Computed values

compound	space group	case	theory	remark	result
AlAg intermetallic	R-3m, no. 166	-	r2SCAN	-	density of states within about 0.2 eV of the Fermi energy 0.311 states/eV per atom; average electron speed at the Fermi level 9.873 10⁵ m/s
scandium hafnium nitride (ScHf$_{4}$N$_{5}$)	I4/m, no. 87	-	PBE	-	density of states within about 0.2 eV of the Fermi energy 0.268 states/eV per atom
manganese sulfide (MnS$_{2}$)	Pnnm, no. 58	-	r2SCAN	not the ground state; doubtful	density of states within about 0.2 eV of the Fermi energy 0.265 states/eV per atom; near-E$_{F}$ spin polarization -87.18 %
tantalum nickel silicide (TaNiSi$_{2}$)	Pmn2$_{1}$, no. 31	-	r2SCAN	-	density of states within about 0.2 eV of the Fermi energy 0.401 states/eV per atom
SbAs$_{7}$	Pm, no. 6	(100)-plane biaxial strain: +1%	PBE+D3	doubtful	density of states within about 0.2 eV of the Fermi energy 0.095 states/eV per atom
B2 RuZr	Pm-3m, no. 221	-	AM05	-	density of states within about 0.2 eV of the Fermi energy 0.304 states/eV per atom; average electron speed at the Fermi level 6.971 10⁵ m/s
B2 CdSc	-	-	r2SCAN+rVV10	-	density of states within about 0.2 eV of the Fermi energy 0.845 states/eV per atom; average electron speed at the Fermi level 4.022 10⁵ m/s
ordered PdNiGe$_{0.5}$Si$_{1.5}$	Pm, no. 6	(001)-plane biaxial strain: -0.5%	PBEsol	-	density of states within about 0.2 eV of the Fermi energy 0.346 states/eV per atom